Calculated properties

| Crystal | Symmetry | Case | Functional | Remark | Result |
|---|---|---|---|---|---|
| rhombohedral Zn₂PI | R3m, #160 | nanosheet, 2 layers | LDA | doubtful | ionization potential (IP) 4.67 eV |
| orthorhombic VTiGe₄ | F222, #22 | point defect Nb_V, 1 in 6 | r2SCAN | - | mean density of states in a window of roughly ±0.4 eV centred on EF 0.418 states/eV per atom |
| hexagonal CuFeY₃ | P6₃/m, #176 | - | MACE-MPA-0 (machine-learned potential) | - | elastic constant C44 20.84 GPa; highest phonon frequency at q = 0 for the cell used in the calculation 329.4 1/cm; ΔE_mix vs. P63/m Y₃Cu₂ and P63/m Y₃Fe₂ 23.55 meV atom⁻¹; νH 0.335; longitudinal wave speed cL in a polycrystal 3.675 km s⁻¹; transverse sound velocity vt of the polycrystalline aggregate 1.833 km s⁻¹ |
| AuPd | - | thin film exposing the (112̄0) face, about 7 Å thick ({110} on the underlying cubic axes), with Ag for the outermost Pd | PBE | - | work function Φ 4.79 eV |